Calculated properties

We ran revPBE on the Ti(Ga) defect (site 1 of 2) in GaAl2N3 [Pm] (sublattice concentration 1/4) (remark: doubtful: it includes the strain energy of another functional's geometry) and found that its substitution energy E_sub is -0.50 eV.
We ran rVV10 on a two-dimensional crystal of gold(I) iodide [P4_2/ncm] (N = 3 layers) and found that its hole eff. mass (directional harmonic avg.) is 0.363 m_0.
When a (100)-oriented surface of Mo3B2 [P4/mbm] (thickness t = 12.0 Å) is calculated with MACE-MPA-0 (machine-learned potential), the surface formation energy is 3.12 J/m^2.
We ran DFT (r2SCAN) on a (101)-oriented surface of titanium diantimonide [I4/mcm] (thickness t = 11.0 Å) and found that its near-Fermi-level density of states (DOS, window half-width ≈ 0.2 eV) is 0.565 states/eV per atom.
When a (010)-oriented surface of Ga3Al2As5 [Cm] (thickness t = 6.0 Å) is calculated with HSE06@PBE, the theoretical energy band gap is 0.85 eV. In experiments on Al0.40Ga0.60As (alloy, F-43m), the band gap is 1.92 eV (film, 296 K, band-edge photoluminescence peak energy, composition by AES).
We ran MACE-MPA-0+D3(BJ) (machine-learned potential) on a (11-20)-oriented surface of HfSiC2 [R3m] (thickness t = 8.3 Å) and found that its surface formation energy is 1.33 J/m^2.
When the Sb(As) defect (site 2 of 2) in Ga3Al3P4As2 [Pmm2] (sublattice concentration 1/4) is calculated with HSE03, the theoretical largest Eg near the Fermi energy is 1.604 eV and the theoretical energy separation between the highest filled and lowest empty states is 1.604 eV.
We ran DFT (PBE) on Li substituting for Be in BeZnSeTe [P3m1] (1 in 9) (remark: doubtful) and found that its net μ_spin per cell is 0.000 μ_B and its largest local spin magnetic moment μ_spin is 0.000 μ_B.
When β-lead fluoride is calculated with PET-MAD-S 1.6 (machine-learned potential), the bulk modulus B is 74 GPa. In experiments on it, the bulk modulus is 60.17 GPa (fluorite, single crystal, 298 K, adiabatic, resonance).
We ran PBEsol+U on the (001) surface of NaMnF4 [P21/c] (5.6 Å film) and found that its magnetic moment per atom is 0.67 μB per atom.
When W4As4IBr3 [Pm] is calculated with r2SCAN+D3(BJ), the enthalpy of formation is 0.03 eV atom⁻¹.
We ran PET-MAD-S 1.6 (machine-learned potential) on ZrSi4GeN8 [I-4] and found that its maximum zone-centre vibrational frequency of the computational cell is 965.6 cm-1.